DFT results

With r2SCAN+rVV10, we obtain for SrSn2Se3 (Pmc2_1) a V/N of 28.1 Å³ per atom.
With r2SCAN+U, we obtain for LiBa2PuO6 (Fm-3m) a Ba 5p electron count per atom (filled states) of 5.9, a centre of gravity of the occupied Ba 5p states with respect to the top of the valence band of -10.69 eV, a Pu 6d electron count per atom (filled states) of 1.8, a centre of gravity of the occupied Pu 6d states with respect to the top of the valence band of -3.19 eV, a Pu 5f electron count per atom (filled states) of 4.8 and a centre of gravity of the occupied Pu 5f states with respect to the top of the valence band of -1.90 eV.